Q: What does PBEsol ΔSCF on r2SCAN+rVV10 geometries give for an F atom (bonded to Al of the surface) of reacted WF6 (split into F5W (on Al and O) and F (on Al)) on bare a-Al2O3 (coverage 0.90 per nm²) (remark: not checked against measurements; one small patch, and a learned potential made the glass; other products may be lower)?
A: The core-level F 1s binding-energy shift (relative to F bonded to W in gaseous WF6) is -2.83 eV.